{"compound": "Si dangling bond (backed by one Ge, one O and one Si) with Sb in place of the Si near the interface of HfO2/SiO2 on Si0.5Ge0.5(001) strained to Si", "system": "0.6 Å into the Si0.5Ge0.5 from interface 1, the upper (001) face of Si0.5Ge0.5 against SiO2", "method": "r2SCAN", "remark": "one site in one model; not checked against measurements", "passivation reaction energy (negative if exothermic) exchanging atoms with rhombohedral Sb and Si (Fermi level at mid-gap of Si0.5Ge0.5) [eV]": 0.16}
{"compound": "a Si dangling bond (backed by two Si and one O) with Sb in place of the Si near the interface of HfO2/SiO2 on Si(001)", "system": "0.5 Å into the Si from interface 4, the lower (001) face of Si against SiO2", "method": "r2SCAN", "remark": "one site in one model; not checked against measurements", "passivation reaction energy (negative if exothermic) exchanging atoms with rhombohedral Sb and Si (Fermi level at mid-gap of Si) [eV]": 0.00}